formula  system  theory  remark  WF of the uncoated surface [eV]
bare Cu(111)  ordered monolayer of the amine C8H19N (R-NH2 → RNH2*, R = octyl), 5.21 molecules per nm², 2 per cell  rev-vdW-DF2  not checked against measurements  5.07